[LDA] Se8 Ti3 Zr1 [P-3m1, no. 164] (remark: doubtful: it includes the strain energy of another functional's geometry): energy of mixing from TiSe2 and ZrSe2 in the P-3m1 structure = 17.08 meV/atom
[PET-MAD-S 1.6 (machine-learned potential)] Se8 Ti1 Zr3 [P-3m1, no. 164] (remark: doubtful: it includes the strain energy of another functional's geometry): energy of mixing from TiSe2 and ZrSe2 in the P-3m1 structure = 16.91 meV/atom